Simulation summary

1. Nb3Mo (P4/mmm): r²SCAN reflectance (450 nm) 60 %, reflectance (550 nm) 58 %, reflectance (633 nm) 58 %, reflectance (650 nm) 58 %